V_O near the a-Al2O3/a-InGaZnO4 interface, d_int = 2.5 Å (in a-InGaZnO4, from interface #2) / HSE (remark: one site in one model; a metastable level; a nearby site is lower; a lower state of another sort isn't counted; this method missed its lab check) / (+1/0) charge transition level above the VBM of amorphous InGaZnO4: 1.22 eV
low-density a-InGaZnO4 model with ρ = 5.53 g·cm⁻³, Zn atom (neighbours O at 1.92, 1.96 and 2.15 Å; H at 1.61 Å; nearest metal Zn at 2.83 Å; 1.61 Å from the defect) at interstitial H (charge -1; as H on metal; nearest metals Zn at 1.6 Å, Zn at 1.7 Å, Zn at 2.9 Å, Zn at 3.1 Å and In at 3.3 Å) / HSE06 on r²SCAN geometries (remark: such values missed their lab check; a learned potential made the glass; usually not the lowest form at this charge) / QCC C_Q for Zn-67: 25.7 MHz / quadrupolar asymmetry: 0.55
single Pt adatom on a 1.5% biaxially compressed Pt(111) surface / GGA-PBEsol (remark: not checked against measurements) / hopping barrier along the easiest diffusion direction: 0.313 eV
gaseous NbBr5 / ωB97X-D3(BJ) / μ: 0.01 D
Si-I, nearest-neighbor N(i)–Sn(Si) pair, charge 0, spin 1/2, about Cs symmetry, nucleus: Si with 3 Si at 2.34 to 2.37 Å and 1 Sn at 2.64 Å, 5.77 Å from the atom with the most spin / HSE (remark: sensitive to the k-mesh; the isotropic part lacks core polarization) / ²⁹Si HFC Axx (principal value of smallest magnitude): -88.7 MHz / ²⁹Si hyperfine parameter A2 (principal values ordered by magnitude): -89.3 MHz / largest-magnitude principal value of the ²⁹Si hyperfine tensor: -115 MHz
first-order saddle point on the gas-phase potential energy surface for SiCl(CH3)3 + cyclo[NHSiH2NHSiH2] → Si(CH3)3(NHSiH2NHSiH2Cl), singlet path; second reactant: a molecular model of a silazane ring of two Si; surface modeled: silicon nitride / ωB97X-D3(BJ) / length of the breaking Si–Cl bond: 2.43 Å / Mayer bond order for the Si-Cl bond being cleaved: 0.61 / length of the breaking Si–N bond: 1.82 Å / Mayer bond order for the Si-N bond being cleaved: 0.82 / r(Si–N) for the bond being formed: 2.01 Å / forming-bond Si-N Mayer BO: 0.65
anatase TiO2 supercell of 24 formula units with 2 Ti replaced by Al and 1 O vacancy, most stable configuration found, cell and ions fully relaxed, P2/m symmetry, ideal anatase axes (a ≤ b), single-domain response at fixed strain, T = 0 K / r²SCAN+rVV10 with PBEsol's Born charges and ε∞ (remark: this method missed its lab check) / isotropic average of the static dielectric tensor: 39.7 / static relative permittivity along the a axis: 42.3 / static relative permittivity along the b axis: 52.7 / c-axis static dielectric constant: 24.0
ferroelectric Pca2_1 Hf0.5Zr0.5O2(001) film sandwiched between Pt(111) electrodes under short-circuit conditions, 8 cation layers, ordered cation arrangement, fcc platinum pseudomorphic to the film, single ferroelectric domain, abrupt junctions, P relative to centrosymmetric cubic fluorite / r²SCAN+rVV10 (remark: not checked against measurements) / average out-of-plane polar cation–anion displacement in the bulk: 0.29 Å